DFT results

Ca3LiN3Ni2 (space group Cccm) was studied in r²SCAN, where its calculated Eg equals 0.28 eV.